Calculated properties

Crystal	Symmetry	Case	Method	Result	observed
(001) rock salt NbC surface	Fm3̄m	slab thickness = 4.5 Å	SevenNet-l3i5 (machine-learned potential)	specific surface energy 1.54 J/m2	NbC (Fm-3m): mean surface energy = 2.35 J/m²
(101) Bi₂O₂S surface	I4/mmm	slab thickness = 10.9 Å	r2SCAN+D3(BJ)	calculated VBM–CBM gap 2.05 eV	-